{"formula": "Si2GeSn", "sg": "Pmm2, orthorhombic", "case": "under biaxial strain of +3% in the (001) plane, other dimensions fixed", "xc": "PBE0", "remark": "doubtful: the step to a band edge, which was taken from another method's bands, may not hold here", "calculated VBM–CBM gap [eV]": 1.22}
{"formula": "ZrCo6Ge6", "sg": "P6/mmm", "case": "+1.6% biaxial strain in the (11-20) plane", "xc": "PBE+SOC", "calculated VBM–CBM gap [eV]": 0.00}
{"formula": "WC-type niobium mononitride", "case": "P = 9 GPa", "xc": "PBEsol", "calculated VBM–CBM gap [eV]": 0.00, "measured": "NbN (phase not stated) at ambient pressure: band gap = 0 eV (a metal, no gap)"}
{"formula": "Hf2SSe2Te", "sg": "P3m1, trigonal", "case": "P3m1-ordered, unlike-pair fraction 30%", "xc": "SCAN", "calculated VBM–CBM gap [eV]": 0.00}